Y2CS [P6_3/mmc, #194], (11-20) surface plane, film thickness 7.3 Å by DFT-PBEsol -> calculated bandgap energy 0.80 eV
LaCu6Si2 [P4/mmm, #123], neutral missing Si atom, 36-site supercell by DFT-HSE06 -> near-Fermi-level density of states (DOS, window half-width ≈ 0.4 eV) 0.298 states/eV per atom
Zr4ZnIn [C2/m, #12], (010) surface plane, film thickness 7.8 Å by DFT-HSE06 (remark: doubtful: it includes the strain energy of another functional's geometry) -> surface energy 1.62 J m-2
Mo2Al [P-3m1, #164], (10-11) surface plane, film thickness 6.6 Å by DFT-PBEsol -> work function Φ 3.99 eV
BaRhCu2 [R3m, #160], (11-20) surface plane, film thickness 8.6 Å by DFT-r2SCAN -> surface energy 1.00 J m-2
ScAl2B3N6 [Cm, #8], neutral native B interstitial, 36-atom supercell, referenced to the pure elements by PET-OMat-S (machine-learned potential) (remark: doubtful: the cells may differ in a second way, such as a distortion that only some of them made, so their differences needn't come from the stated change) -> formation energy E_f 0.09 eV
Ti2Rh6B [Fm-3m, #225], (111) surface plane, film thickness 13.5 Å by r2SCAN+rVV10 -> surface energy 2.81 J m-2
V7Rh [Im-3m, #229] by DFT (LDA) -> near-Fermi-level density of states (DOS, window half-width ≈ 0.4 eV) 1.260 states/eV per atom
Pd3CuGa2 [Ibam, #72] by DFT-r2SCAN -> near-Fermi-level density of states (DOS, window half-width ≈ 0.4 eV) 0.251 states/eV per atom
ScSe2 [P-1, #2], isolated sheet, 2L by HSE06+D3 -> energy of cleavage 0.29 J m-2
CrPS3Te [C2/m, #12], isolated sheet, layer count 1 by DFT-r2SCAN (remark: doubtful: it includes the strain energy of another functional's geometry) -> formation enthalpy -0.49 eV per atom
Ga6N2P3As [P3m1, #156], Si at the As position, 1 in every 4 substituted by DFT-r2SCAN -> a 3.658 Å, cell length c 18.09 Å, average bond length at the dopant site (4 nearest neighbors) 2.339 Å, relative variation of the volume per atom -0.427 %
NbNi2Al [P4/mmm] by DFT-HSE06 -> calculated bandgap energy 0.00 eV; vs measured: NbNi2Al (Heusler, Fm-3m): band gap 0 eV (a metal, no gap)
Ac2SiBr2 [P-3m1, #164], isolated sheet, layer count 1 by HISS -> calculated bandgap energy 1.06 eV
HfMnPd14 [P4/mmm], neutral Hf-on-Pd antisite (site 2 of 5), 32-atom cell by DFT-PBEsol -> mean outward relaxation of the nearest neighbours around the defect -0.003 Å, largest displacement magnitude among host-lattice atoms 0.008 Å
Fe [Fm-3m, #225], (001) surface plane, film thickness 6.8 Å by DFT-PBEsol -> near-Fermi-level density of states (DOS, window half-width ≈ 0.2 eV) 1.026 states/eV per atom, spin polarisation of the electronic states near the Fermi level -27.64 %